Computed values

[PBEsol ΔSCF on r2SCAN geometries] low quartz (SiO2), magnesium atom occupying a silicon lattice site neighboring a magnesium atom occupying a silicon lattice site (Mg(Si)–Mg(Si)), charge 0, atom: Mg with 4 O at 1.88 to 2.16 Å, part of the defect (remark: such values missed their lab check, which had only other elements; the frozen core may make Mg's shifts 10 to 20% too large): Mg 2p core-level shift with respect to Mg_Si in the -2 charge state = 4.15 eV
[PBEsol ΔSCF on r2SCAN geometries] rock-salt MgO, carbon atom occupying an oxygen lattice site (C(O)), charge -2, atom: Mg with 1 C at 2.05 Å and 5 O at 2.16 to 2.19 Å, 2.1 Å from the defect (remark: such values missed their lab check, which had only other elements; the frozen core may make Mg's shifts 10 to 20% too large): Mg 2p XPS chemical shift relative to the defect-free host = -1.97 eV